Simulation summary

cubic Ir2NiGa (No. 225), Pt(Ir) defect, 1 in 16; optB88-vdW; density of states within about 0.4 eV of the Fermi level: 1.009 states/eV per atom; spin polarisation near the Fermi level: -19.73 %; net spin moment of the cell: 10.75 μB; largest spin moment on one atom: 0.711 μB
tetragonal Ca5Sn2Sb (No. 140), neutral N(i) defect, 32-atom cell; DFT-PBEsol; density of states within about 0.4 eV of the Fermi level: 0.366 states/eV per atom
Ti2Sn (I4/mmm); N12; density of states within about 0.4 eV of the Fermi level: 1.082 states/eV per atom
RbO8 (C2/m), neutral Rb vacancy, 36-atom cell; r2SCAN-L (remark: doubtful: the average over energy may be far from the value at the Fermi level itself, and can even change the other way); density of states within about 0.4 eV of the Fermi level: 0.343 states/eV per atom
tetragonal YZr2Pt9 (No. 123), neutral V(Pt) defect (site 3 of 4), 24-atom cell; hybrid DFT (HSE06); density of states within about 0.4 eV of the Fermi level: 0.264 states/eV per atom
tetragonal Sc2CoPt3Si4 (No. 115); DFT (r2SCAN); density of states within about 0.4 eV of the Fermi level: 0.448 states/eV per atom
hcp Ag (P63/mmc); MS0; density of states within about 0.4 eV of the Fermi level: 0.286 states/eV per atom
hexagonal SrRhAs (No. 194), neutral V(As) defect, 24-atom cell; SCAN+rVV10; density of states within about 0.4 eV of the Fermi level: 0.677 states/eV per atom
HfTa2Nb2C5 (C2/m), Ge substituting for C (next to 1 Hf, 2 Nb and 3 Ta), 1 in 15; optPBE-vdW; density of states within about 0.4 eV of the Fermi level: 0.335 states/eV per atom
cubic PtSi2 (No. 225), Al(Pt) defect, 1 in 16; OFR2; density of states within about 0.4 eV of the Fermi level: 0.288 states/eV per atom
rhombohedral Y8CTe3S3 (No. 166), neutral V(Y) defect (5-fold site), 30-atom cell; hybrid DFT (HSE06); density of states within about 0.4 eV of the Fermi level: 0.384 states/eV per atom
Sr4Al5Ga (Amm2); SG4; density of states within about 0.4 eV of the Fermi level: 0.692 states/eV per atom